Within ωB97X-D3(BJ), gaseous PdF4⁻ (doublet, anion of: palladium tetrafluoride) is found to have a shortest central atom–ligand distance d(Pd–F) of 1.867 angstrom, a maximum Pd–F distance (central atom to ligand) of 1.929 angstrom, a smallest angle between two Pd–F bonds at the same Pd atom of 90 deg and a maximum F-Pd-F angle of 180 deg.